DFT results

## zinc-blende indium(III) phosphide, P$_\text{In}$–P$_\text{In}$ pair, charge -1, spin 1/2, about C1 symmetry, nucleus: In with 4 P at 2.55 to 2.58 Å, 3.83 Å from the atom with the most spin
DD-PBE0 on HSE06 geometries results
remark: this charge is never the stable one; the isotropic part lacks core polarization
indium-115 isotropic HFC constant: 187 MHz
axial component of the ¹¹⁵In hyperfine tensor, (A∥ − a$_{iso}$)/2: 5.43 MHz

## wurtzite GaN (P63mc), In on Ga's site next to interstitial F, charge 0, spin 1/2, about C1 symmetry, nucleus: In with 4 N at 2.12 to 2.14 Å, part of the defect, 3.44 Å from the atom with the most spin
PBEsol on HSE06 geometries results
remark: this charge is never the stable one; the isotropic part lacks core polarization
indium-115 isotropic HFC constant: -1.14 MHz
axial component of the ¹¹⁵In hyperfine tensor, (A∥ − a$_{iso}$)/2: 0.22 MHz

## bixbyite In2O3 (Ia-3), Ga on In's site next to Zn on In's site, charge 0, spin 1/2, on the In site with 6 O at a mean 2.18 Å and the In site with 6 O at a mean 2.19 Å, about C1 symmetry, nucleus: In with 6 O at 2.13 to 2.27 Å, 4.83 Å from the atom with the most spin
r2SCAN on HSE06 geometries results
remark: a lower, rearranged state exists; the isotropic part lacks core polarization
indium-115 isotropic HFC constant: -41.5 MHz
axial component of the ¹¹⁵In hyperfine tensor, (A∥ − a$_{iso}$)/2: 1.62 MHz

## β-gallia (C2/m), In$_\text{Ga}$–Zn$_\text{Ga}$ pair, charge 0, spin 1/2, on the Ga site with 4 O at a mean 1.84 Å and the Ga site with 6 O at a mean 2.00 Å, about Cs symmetry, nucleus: In with 6 O at 2.07 to 2.20 Å, part of the defect, 3.7 Å from the atom with the most spin
DD-PBE0 on HSE06 geometries results
remark: the isotropic part lacks core polarization
indium-115 isotropic HFC constant: -5.51 MHz
axial component of the ¹¹⁵In hyperfine tensor, (A∥ − a$_{iso}$)/2: -0.23 MHz

## indium gallium zinc oxide (P2/m), V$_\text{O}$, Ga and Zn ordered in rows, charge +1, spin 1/2, on the O site with 3 In and 1 Zn at a mean 2.12 Å, about Cs symmetry, nucleus: In with 6 O at 2.15 to 2.21 Å, 5.81 Å from the atom with the most spin
PBEsol on HSE06 geometries results
remark: this charge is never the stable one; the isotropic part lacks core polarization
indium-115 isotropic HFC constant: 80.7 MHz
axial component of the ¹¹⁵In hyperfine tensor, (A∥ − a$_{iso}$)/2: 0.40 MHz